DFT results

* Sc5Zn2Sn [I4/mcm, no. 140]: r2SCAN meta-GGA net spin moment 0.00 μB per atom
* La2YScO [P4/mmm, no. 123]: r²SCAN+rVV10 lanthanum 5d density of states at the Fermi energy per eV per lanthanum atom 0.80, lanthanum 4f density of states at the Fermi energy per eV per lanthanum atom 0.11, yttrium 4d density of states at the Fermi energy per eV per yttrium atom 0.51, scandium 3d density of states at the Fermi energy per eV per scandium atom 1.26, oxygen 2p density of states at the Fermi energy per eV per oxygen atom 0.028
* Ce4NbO10 [R-3m, no. 166]: r²SCAN+U ħω_p (intraband, unscreened) 0.67 eV, lowest plasmon frequency 14.60 eV, solar absorptance at zero transmittance 79 %, T_vis of a 10 nm film 85 %, mean ε2 over 800–2500 nm (interband only, no Drude term) 0.29
* Ba3Y2F12 [P4/mbm, no. 127]: r2SCAN meta-GGA K 60.4 GPa